Computed values

Compound & Symmetry & Method & Result & measured \\
\hline
Li2SrCl4 & Ama2 & GGA-PBE & heat of formation -2.1 eV atom⁻¹ & - \\
CrTiCl$_{6}$ & R3, rhombohedral & r²SCAN+U & V/N 25 Å3/atom & - \\
CsAu3Se2 & P-3m1 & GGA-PBEsol & magnetic moment 0.0 μB/atom & - \\
elpasolite cesium silver bismuth bromide & - & r²SCAN+rVV10 & magnetic moment 0.0 μB/atom & - \\
thallium chloride & P6$_{3}$/mmc, hexagonal & r²SCAN+rVV10 & heat of formation -1.2 eV atom⁻¹ & TlCl (Pm-3m): formation enthalpy = -49.37 kcal/mol (298 K) \\
MgTa2S4 & Pmma & r²SCAN & bulk modulus B$_{0}$ 100 GPa & - \\
double perovskite cesium sodium yttrium fluoride & - & an optimally tuned hybrid (PBE-based) & tuned SR EXX fraction 43.0 %; second central moment of the Wannier function used in the tuning procedure 1.33 Å² & - \\
KVCl$_{3}$ & Pnma, orthorhombic & r²SCAN+U+rVV10 & largest site-resolved magnetic moment 2.43 μB; saturation magnetisation μ_0M_s 0.00 T; min(E$_{non}$-FM) − E$_{FM}$ -100 meV per magnetic atom & - \\